Crystal	Case	Method	Remark	Result
monoclinic (P21/c) HfO2 with La on 3.12% of the cation sites and V on 3.12% of the cation sites	stress-free, one quasi-random Hf30LaVO64 cell	r2SCAN+rVV10	-	effective coordination number of La 6.7; average bond distance of La to its bonded neighbors 2.344 Å; effective coordination number of Hf 6.7; average bond distance of Hf to its bonded neighbors 2.127 Å; effective coordination number of V 4.2; average bond distance of V to its bonded neighbors 1.851 Å
lanthanum and vanadium co-doped tetragonal-phase HfO2 (P42/nmc), at 6.25% and 6.25% of cation sites, respectively	stress-free, one quasi-random Hf28La2V2O64 cell	r2SCAN+rVV10	the tetragonal cell is distorted, and is tetragonal only on average	effective coordination number of La 7.7; average bond distance of La to its bonded neighbors 2.417 Å; effective coordination number of Hf 6.5; average bond distance of Hf to its bonded neighbors 2.132 Å; effective coordination number of V 4.0; average bond distance of V to its bonded neighbors 1.741 Å
vacancy-compensated La-doped HfO2 in the antipolar Pbca structure, 6.25% La on cation sites, 1.56% V_O on O sites	clamped to the polar phase's (111) plane at -2% biaxial strain, in its own lowest orientation, one quasi-random Hf30La2O63 cell	r2SCAN+rVV10	-	effective coordination number of La 6.4; average bond distance of La to its bonded neighbors 2.362 Å; effective coordination number of Hf 6.7; average bond distance of Hf to its bonded neighbors 2.118 Å; effective coordination number of O 3.4; average bond distance of O to its bonded neighbors 2.122 Å
lanthanum and vanadium co-doped tetragonal-phase HfO2 (P42/nmc), at 9.38% and 9.38% of cation sites, respectively	stress-free, one quasi-random Hf26La3V3O64 cell	r2SCAN+rVV10	the tetragonal cell is distorted, and is tetragonal only on average	effective coordination number of La 7.7; average bond distance of La to its bonded neighbors 2.425 Å; effective coordination number of Hf 6.4; average bond distance of Hf to its bonded neighbors 2.127 Å; effective coordination number of V 4.0; average bond distance of V to its bonded neighbors 1.752 Å
antipolar orthorhombic (Pbca) ZrO2 with La on 6.25% of the cation sites and Ta on 6.25% of the cation sites	clamped to the polar phase's (001) plane at -2% biaxial strain, in its own lowest orientation, one quasi-random Zr28La2Ta2O64 cell	r2SCAN+rVV10	-	effective coordination number of La 6.9; average bond distance of La to its bonded neighbors 2.379 Å; effective coordination number of Zr 6.7; average bond distance of Zr to its bonded neighbors 2.151 Å; effective coordination number of Ta 6.7; average bond distance of Ta to its bonded neighbors 2.053 Å
antipolar orthorhombic (Pbca) Hf0.5Zr0.5O2 with La on 12.5% of the cation sites and W on 6.25% of the cation sites	stress-free, one quasi-random Hf13Zr13La4W2O64 cell	r2SCAN+rVV10	-	effective coordination number of La 6.9; average bond distance of La to its bonded neighbors 2.384 Å; effective coordination number of Hf 6.6; average bond distance of Hf to its bonded neighbors 2.139 Å; effective coordination number of Zr 6.6; average bond distance of Zr to its bonded neighbors 2.150 Å
vacancy-compensated La-doped ZrO2 in the antipolar Pbca structure, 6.25% La on cation sites, 1.56% V_O on O sites	clamped to the polar phase's (001) plane at -1% biaxial strain, in its own lowest orientation, one quasi-random Zr30La2O63 cell	r2SCAN+rVV10	-	effective coordination number of La 6.6; average bond distance of La to its bonded neighbors 2.388 Å; effective coordination number of Zr 6.7; average bond distance of Zr to its bonded neighbors 2.143 Å; effective coordination number of O 3.4; average bond distance of O to its bonded neighbors 2.146 Å